First-principles data

- Ni3GeN in Cmcm: GGA-PBEsol shear modulus 48 GPa, elastic modulus 133 GPa
- Ca2SiO4 in R-3: r²SCAN shear modulus 19 GPa, elastic modulus 53 GPa [experiment: Ca2SiO4 (phase not stated): Young's modulus = 140 GPa]